crystal; method; remark; thermochemical threshold energy at 0 K [eV]
electron-impact fragmentation of SeH(SH) gas into the positive ion SeH⁺ and the negative ion SH⁻; PBE0-D3(BJ)//ωB97X-D3(BJ); not checked against measurements; 9.99